DFT results

Q: What does mBJ give for Ga₅O₁₂Y₃ (space group Ia3̄d, #230)?
A: The theoretical TB-mBJ direct–fundamental bandgap difference ΔE_g is 0.00 eV.

Task: estimate the mBJ result for NaYO2 (space group R-3m).
Answer: theoretical TB-mBJ direct–fundamental bandgap difference ΔE_g 0.27 eV

Task: estimate the mBJ result for wurtzite AsB.
Answer: theoretical TB-mBJ direct–fundamental bandgap difference ΔE_g 1.04 eV

Task: estimate the mBJ result for sphalerite (SZn).
Answer: theoretical TB-mBJ direct–fundamental bandgap difference ΔE_g 0.00 eV

Task: estimate the mBJ result for InSe₂Y (space group R3̄m, #166).
Answer: theoretical TB-mBJ direct–fundamental bandgap difference ΔE_g 0.78 eV

Q: What does mBJ give for Ba₂BiDyO₆ (space group Fm3̄m, #225) (remark: 4f levels left out)?
A: The theoretical TB-mBJ direct–fundamental bandgap difference ΔE_g is 0.03 eV.